Computed values

[HSE06 on r2SCAN geometries] a-InGaZnO4 model prepared by cooling at 3 K/ps, Ga atom (bonded to 4 O; 3.81 Å from the defect) at an O vacancy holding one H (charge -1; as H on metal; the missing O was bonded to 1 Ga and 2 Zn; nearest metals Ga at 1.8 Å, Zn at 2.0 Å, Zn at 2.7 Å, Ga at 3.0 Å and Ga at 3.3 Å) (remark: such values missed their lab check; a learned potential made the glass; metals trap two of the electrons, and in HSE06 such forms are almost never as stable as charge +1; includes a lasting rearrangement of the glass): C_Q(⁷¹Ga) = 20.1 MHz
[LAK on r2SCAN geometries] a-Ga2O3, Ga atom (bonded to 5 O at 1.89 to 2.00 Å), defect-free, quenched sample 1 (remark: such values missed their lab check; a learned potential made the glass): C_Q(⁷¹Ga) = 18.4 MHz